Calculated properties

Ga4AlAs5 (I-4); r2SCAN; formation energy from the elements -0.5 eV/atom
triclinic Na5Co3O8 (P1, no. 1); r2SCAN+U; maximum atomic magnetic moment μ_max 2.77 Bohr magnetons; saturation magnetization 0.14 T; energy change from FM to the most stable non-FM ordering -25 meV per magnetic atom